Calculated properties

According to rev-vdW-DF2, CH<sub>4</sub>(ads) on Mo<sub>3</sub>Si(110) (Si-term., 7.4 CH<sub>3</sub>/nm² preadsorbed) (lateral cell area: 1.35 nm²) (remark: the layer has a lower arrangement that the search missed) has a C-H bond length within the adsorbate of 1.10 Å.